Calculated properties

[rSCAN] Ga2In2Se3Te (P3m1), manganese incorporated on the indium sublattice (Mn_In) (site 1 of 2), site fraction 1/8 (remark: doubtful): net spin magnetization integrated over the cell = 4.014 μB